DFT results

RbIF, slab cut parallel to the (101) plane, about 8 Å thick (on the ordered crystal's own axes) by optB88-vdW → calculated band gap 1.54 eV
rhombohedral Nb$_{3}$Mo$_{3}$Si$_{2}$ (R32, No. 155) by HSE06 → calculated band gap 0.00 eV
trigonal Pb$_{2}$SnSeTe$_{2}$ (P3m1, No. 156), (11-20) surface plane, 6.7 Å film by HSE06 → calculated band gap 0.94 eV
Zr2PtGa2 (P4/mbm), (100) surface, 16.2 Å film by HSE06 → calculated band gap 0.00 eV
rhombohedral Ra$_{2}$AsI (R-3m, No. 166) by HISS → calculated band gap 2.08 eV
W2MoS4Te2 (Cm) by r²SCAN+D3(BJ) → calculated band gap 0.87 eV
monoclinic Cs$_{2}$K$_{2}$OsO$_{4}$ (C2/m, No. 12), (010) surface plane, 6.4 Å film by HISS → calculated band gap 1.88 eV
PtGeTe (Pca21) by HSE03 → calculated band gap 0.24 eV
tetragonal Hf$_{5}$Ru$_{4}$Zn (P4/mmm, No. 123) by HSEsol → calculated band gap 0.00 eV
hexagonal Sc$_{3}$ZnAl$_{3}$Ge$_{2}$ (P-62m, No. 189) by HISS → calculated band gap 0.00 eV
rock-salt TaC (Fm-3m) by LAK → calculated band gap 0.00 eV
cubic Ru$_{4}$Pd$_{4}$SbAs$_{3}$ (P-43m, No. 215) by PBEsol → calculated band gap 0.00 eV
tetragonal AgIn$_{5}$ (P4/mmm, No. 123) by HISS → calculated band gap 0.00 eV
Hf2PtS3Se3 (Cm) by HISS → calculated band gap 1.77 eV
tetragonal MgAg$_{2}$Cu (I4/mmm, No. 139), (100) surface plane, 8.0 Å film by HSE03 → calculated band gap 0.00 eV
monoclinic ScGaIn$_{6}$Al$_{2}$N$_{10}$ (C2, No. 5) by HSE12s → calculated band gap 1.74 eV
trigonal SrMg$_{2}$F$_{6}$ (P-31m, No. 162) by HSE06 → calculated band gap 9.34 eV
monoclinic Hg$_{2}$InSe (C2/m, No. 12) by HSE06 → calculated band gap 0.00 eV
monoclinic NaTaBr$_{6}$ (C2/m, No. 12), 2D sheet, 2 layers by rVV10 → calculated band gap 1.86 eV
triclinic AuGaBrI$_{3}$ (P1, No. 1), 2D sheet, 1 layer by rev-vdW-DF2 → calculated band gap 2.25 eV
monoclinic TiSn$_{2}$TaS$_{8}$ (P2/m, No. 10), 2D sheet, 3 layers by HSEsol → calculated band gap 0.00 eV
tetragonal ZrTa$_{2}$NbN$_{4}$ (P4mm, No. 99), (110) surface plane, 4.4 Å film by HSE06 → calculated band gap 0.00 eV
MoNi8 (I4/mmm), (100) surface, 3.7 Å film by HSE06 → calculated band gap 0.00 eV
PdSnSe4 (C2/m), sheet, 4 layers by SCAN+rVV10 → calculated band gap 0.50 eV
orthorhombic GeSiCSn (Pmm2, No. 25), (010) surface plane, 13.2 Å film by HSE12s → calculated band gap 0.00 eV
hexagonal Ta$_{2}$MoN$_{3}$ (P-6m2, No. 187), (11-20) surface plane, 8.7 Å film by HISS → calculated band gap 0.00 eV
monoclinic Ga$_{3}$AlP$_{2}$Sb$_{2}$ (Pm, No. 6) by OFR2 (remark: doubtful: the gap is so narrow that the bands may be crossed or inverted) → calculated band gap 0.08 eV
tetragonal SrInAlTe$_{4}$ (P4/nbm, No. 125), (100) surface plane, 12.4 Å film by HSE06 → calculated band gap 1.91 eV
monoclinic Mg$_{4}$AlGa$_{3}$Te$_{4}$Se$_{6}$ (Cm, No. 8) by BEEF-vdW → calculated band gap 0.00 eV
AuTlBr4 (C2/m), sheet, 1 layer by r2SCAN → calculated band gap 1.19 eV
BiLi2RbCl6 (R-3), (11-20)-oriented surface, slab thickness = 9.9 Å by PBEsol (remark: doubtful: the cell's symmetry or starting geometry may have kept it from a lower structure) → calculated band gap 3.28 eV
rhombohedral Be$_{6}$NiZn (R-3m, No. 166), (11-20) surface plane, 9.2 Å film by HSE06 → calculated band gap 0.00 eV